{"formula": "NaLi2LuP2", "sg": "P-3m1", "xc": "HSE06", "atomic volume [Å³ per atom]": 17.2}
{"formula": "cubic Co8 Fe4 Ga1 Si3", "sg": "Pm-3m", "xc": "SevenNet-0 (machine-learned potential)", "atomic volume [Å³ per atom]": 11.3}